Calculated properties

- In4TeSeS2, sheet: DFT-PBE calculated direct gap Eg,dir 1.351 eV
- As5 Ga8 P3 (Amm2, #38): DFT-PBEsol cell volume per atom 21.7 Å^3/atom